Calculated properties

## Y4MgRh3O12 (space group P-1)
r2SCAN meta-GGA results
number of electrons in occupied 4d states per Y atom: 1.2
barycentre of the filled part of the Y 4d band referenced to the Fermi energy: -4.06 eV
number of electrons in occupied 4d states per Rh atom: 7.2
barycentre of the filled part of the Rh 4d band referenced to the Fermi energy: -2.81 eV
number of electrons in occupied 2p states per O atom: 5.0
barycentre of the filled part of the O 2p band referenced to the Fermi energy: -3.62 eV

## W-Al compound WAl2 (space group Cmcm)
r2SCAN meta-GGA results
g(E_F): 0.25 per eV per atom

## KYBeF6 (space group P21/m)
r2SCAN meta-GGA results
B/G: 1.96
longitudinal wave speed c_L: 5.01 km s⁻¹
transverse sound velocity: 2.76 km s⁻¹
Debye-averaged speed of sound: 3.08 km s⁻¹
Debye temperature (Θ_D): 389 K
minimum lattice thermal conductivity κ_min: 1.1 W m⁻¹ K⁻¹

## calcium lanthanum bismuth nitride (Ca2La4Bi3N2) (space group I4/mmm)
r2SCAN+rVV10 results
average volume of calcium atoms by Bader partitioning: 16.1 Å^3
average volume of lanthanum atoms by Bader partitioning: 23.2 Å^3
average volume of bismuth atoms by Bader partitioning: 52.9 Å^3
average volume of nitrogen atoms by Bader partitioning: 18.4 Å^3

## Cs2RhBr4F2 (space group I4/mmm)
r2SCAN+rVV10 results
valence-band hole effective mass within the ab plane: 0.87 m₀
hole effective mass along the c axis: 44 m₀

## Ba-Rh compound Ba5Rh2 (space group C2/c)
r2SCAN meta-GGA results
atomic volume: 39.1 A^3/atom

## francium rubidium lutetium fluoride (Fr2RbLuF6) (space group Fm-3m)
r2SCAN meta-GGA results
calculated E_gap: 5.66 eV

## neodymium nickel antimonide (NdNi2Sb2) (space group I4/mmm)
r2SCAN meta-GGA results
ρλ along the worst axis: 18.7 ×10⁻¹⁶ Ω m²

## NbF5 (niobium pentafluoride) (space group C2/m)
r2SCAN+rVV10 results
ΔH_f: -3.36 eV/atom
observed: formation enthalpy -1813.8 kJ/mol (298 K)

## Sc2Mg2CuAgAu2 (space group P-4m2)
r2SCAN meta-GGA results
elastic constant C11: 157 GPa
elastic constant C12: 49.6 GPa
elastic constant C13: 81.5 GPa
elastic constant C33: 125 GPa
elastic constant C44: 54.5 GPa
elastic constant C66: 22.9 GPa

## Th5Sn3 (space group P63/mcm)
r2SCAN meta-GGA results
width of the hyperbolic region: 0.00 eV
avg. Im ε_inter for λ from 800 to 2500 nm: 38

## KSH (potassium hydrosulfide) (space group P2_1/m)
r2SCAN meta-GGA results
atomic volume: 23.1 A^3/atom

## V4Mo3Cr2 (space group C2/m)
r2SCAN meta-GGA results
shortest V–Cr distance: 2.54 angstrom
shortest Mo–Cr distance: 2.57 angstrom
shortest V–Mo distance: 2.60 angstrom

## Pu-Pd compound PuPd5 (space group Cmmm)
r2SCAN meta-GGA results
Im ε_inter at ħω = 0.5 eV: 59
Im ε_inter at ħω = 0.75 eV: 33
Im ε_inter at ħω = 1 eV: 29
Im ε_inter at ħω = 1.25 eV: 29
Im ε_inter at ħω = 1.5 eV: 28
Im ε_inter at ħω = 2 eV: 20

## nickel tin antimonide (NiSnSb) (space group Pmn2_1)
r2SCAN meta-GGA results
density of states at the Fermi level with spin-orbit coupling: 0.30 per eV per atom

## HfZr2Ni2Pd2As4 (space group Pm)
r2SCAN meta-GGA results
elastic constant C46: 0.8 GPa